DFT results

According to HSE06+D3(BJ), an O vacancy near the interface of amorphous Al2O3 on monolayer WSe2 (2.1 Å into the amorphous Al2O3 from interface 1, at a site bonded to 3 Al) (remark: one site in one model; not converged with the cell's size; a lower structure may be missing; this method missed its lab check; includes rebonding) has a mass-weighted displacement ΔQ between the charge states (+2/0) of 14.5 amu^½ Å. At the HSE06 level, substitutional Se on the O site in bixbyite diindium trioxide [Ia-3] (net spin 1 μB at charge +1 and 0 μB at charge 0) (remark: one charge is never the lowest (negative U)) shows a mass-weighted displacement ΔQ between the charge states (+1/0) of 4.49 amu^½ Å and a largest displacement of an atom between the charge states (+1/0) of 0.34 Å. According to r²SCAN, substitutional C on the O site in magnesium monoxide (MgO) (net spin 0 μB at charge +6 and 1 μB at charge +5) (remark: it has rearranged away from the named sites; one charge is never the lowest (negative U); an unsure charge correction; one charge would lose its carrier to a band) has a mass-weighted displacement ΔQ between the charge states (+6/+5) of 1.91 amu^½ Å and a largest displacement of an atom between the charge states (+6/+5) of 0.20 Å. At the DD-r²SCAN level, substitutional F on the O site in sapphire (aluminum(III) oxide) (net spin 0 μB at charge +1 and 1 μB at charge 0) (remark: one charge is never the lowest (negative U)) shows a mass-weighted displacement ΔQ between the charge states (+1/0) of 2.72 amu^½ Å and a largest displacement of an atom between the charge states (+1/0) of 0.48 Å. According to HISS, substitutional P on the N site in aluminium nitride (AlN) (net spin 0 μB at charge +2 and 1 μB at charge +1, in a metastable form at charge +2) has a mass-weighted displacement ΔQ between the charge states (+2/+1) of 6.11 amu^½ Å and a largest displacement of an atom between the charge states (+2/+1) of 0.79 Å. At the HSE06 level, interstitial H near the interface of Al2O3 on In-terminated InP(001) (6.1 Å into the InP from interface 2, the lower cation-terminated (001) face of InP against Al2O3, bonded to 1 P at charge +1, bonded to 1 In at charge -1) (remark: one site in one model; its depth differs with its charge; this method missed its lab check; includes rebonding) shows a mass-weighted displacement ΔQ between the charge states (+1/-1) of 10.5 amu^½ Å. According to DD-r²SCAN, the Mg–vacancy complex (Mg_Si–V_Si) in 4H-carborundum (on the hexagonal site of Si and the quasi-cubic site of Si, net spin 2 μB at charge -2 and 3 μB at charge -3) (remark: the same atoms are lower as another defect; the spin is unsure; may be a broken-symmetry spin state; the pair isn't bound at some charges) has a mass-weighted displacement ΔQ between the charge states (-2/-3) of 0.68 amu^½ Å and a largest displacement of an atom between the charge states (-2/-3) of 0.07 Å. At the r²SCAN level, the W–Zn complex (W_In–Zn_Ga) in indium gallium zinc oxide (InGaZnO4) [P2/m] (with its cations ordered, on the In site with 6 O neighbours at a mean 2.19 Å, net spin 1 μB at charge +1 and 2 μB at charge 0, in a metastable form at charge +1) (remark: one charge would lose its carrier to a band) shows a mass-weighted displacement ΔQ between the charge states (+1/0) of 1.69 amu^½ Å and a largest displacement of an atom between the charge states (+1/0) of 0.11 Å. At the HISS level, a Si-on-Hf antisite in zircon-type hafnium(IV) silicate (net spin 1 μB at charge -1 and 0 μB at charge -2) shows a mass-weighted displacement ΔQ between the charge states (-1/-2) of 2.29 amu^½ Å and a largest displacement of an atom between the charge states (-1/-2) of 0.19 Å. According to DD-r²SCAN, Te on O's site in wurtzite ZnO [P63mc] (net spin 1 μB at charge +1 and 0 μB at charge 0) has a mass-weighted displacement ΔQ between the charge states (+1/0) of 2.63 amu^½ Å and a largest displacement of an atom between the charge states (+1/0) of 0.21 Å. According to HSE06, indium interstitial close to the amorphous HfO2/amorphous In3GaZn2O8 interface (0.7 Å into the amorphous In3GaZn2O8 from interface 1, bonded to 5 O at charge +3, bonded to 1 Hf + 3 O + 1 Zn at charge +1) (remark: one site in one model; one charge is only metastable; the glass itself may hold the carrier; this method missed its lab check; includes rebonding) has a mass-weighted displacement ΔQ between the charge states (+3/+1) of 18.1 amu^½ Å. According to HSE06, the Ge–N complex (Ge_Si–N_i) in elemental silicon (Si) (net spin 0 μB at charge +1 and 1 μB at charge 0) has a mass-weighted displacement ΔQ between the charge states (+1/0) of 2.21 amu^½ Å and a largest displacement of an atom between the charge states (+1/0) of 0.39 Å. At the HSE06 level, the Ca–Cd complex (Ca_Ga–Cd_Ga) in gallium mononitride (GaN) (net spin 1 μB at charge +1 and 0 μB at charge 0) (remark: the spin is unsure; may be a broken-symmetry spin state) shows a mass-weighted displacement ΔQ between the charge states (+1/0) of 1.22 amu^½ Å and a largest displacement of an atom between the charge states (+1/0) of 0.05 Å. At the DD-r²SCAN level, substitutional As on the Se site in zinc monoselenide (ZnSe) (net spin 0 μB at charge +1 and 1 μB at charge 0) shows a mass-weighted displacement ΔQ between the charge states (+1/0) of 12.82 amu^½ Å and a largest displacement of an atom between the charge states (+1/0) of 0.77 Å. According to r²SCAN, the Ge–H complex (Ge_C–H_i) in diamond (carbon) (net spin 0 μB at charge +1 and 1 μB at charge 0) (remark: it has rearranged away from the named sites; the pair isn't bound at some charges) has a mass-weighted displacement ΔQ between the charge states (+1/0) of 0.62 amu^½ Å and a largest displacement of an atom between the charge states (+1/0) of 0.29 Å. According to HISS, substitutional Pb on the Zn site in zinc-blende ZnS (net spin 0 μB at charge +2 and 1 μB at charge +1) has a mass-weighted displacement ΔQ between the charge states (+2/+1) of 2.13 amu^½ Å and a largest displacement of an atom between the charge states (+2/+1) of 0.14 Å. According to r²SCAN, P on Si's site next to interstitial H in α-quartz SiO2 [P3221] (net spin 0 μB at charge 0 and 1 μB at charge -1) (remark: one charge is never the lowest (negative U)) has a mass-weighted displacement ΔQ between the charge states (0/-1) of 5.50 amu^½ Å and a largest displacement of an atom between the charge states (0/-1) of 0.60 Å. According to HSE06, substitutional N on an O site near the amorphous HfO2/amorphous InGa3Zn2O8 interface (0.1 Å into the amorphous InGa3Zn2O8 from interface 1, at a site bonded to 2 Hf + 1 In) (remark: one site in one model; one charge is only metastable; the glass itself may hold the carrier; includes a wider rearrangement of the stack; not converged with the cell's size; its depth differs with its charge; this method missed its lab check; includes rebonding) has a mass-weighted displacement ΔQ between the charge states (+1/0) of 47.2 amu^½ Å. At the DD-r²SCAN level, the F–vacancy complex (F_O–V_Ga) in β-gallium sesquioxide (on the Ga site with 4 O neighbours at a mean 1.84 Å and the O site with 3 Ga neighbours at a mean 1.91 Å, net spin 3 μB at charge +1 and 2 μB at charge 0, in a metastable form at charge 0) (remark: the spin is unsure) shows a mass-weighted displacement ΔQ between the charge states (+1/0) of 2.52 amu^½ Å and a largest displacement of an atom between the charge states (+1/0) of 0.15 Å. At the DD-r²SCAN level, the N–vacancy complex (N_O–V_O) in m-hafnium(IV) oxide (on the O site with 4 Hf neighbours at a mean 2.20 Å and the O site with 3 Hf neighbours at a mean 2.08 Å, net spin 1 μB at charge 0 and 0 μB at charge -1, in a metastable form at charge -1) shows a mass-weighted displacement ΔQ between the charge states (0/-1) of 3.25 amu^½ Å and a largest displacement of an atom between the charge states (0/-1) of 0.16 Å. At the DD-r²SCAN level, a N interstitial in monoclinic zirconium(IV) oxide (net spin 1 μB at charge 0 and 0 μB at charge -1, in a metastable form at charge 0) (remark: one charge is never the lowest (negative U)) shows a mass-weighted displacement ΔQ between the charge states (0/-1) of 3.12 amu^½ Å and a largest displacement of an atom between the charge states (0/-1) of 0.34 Å.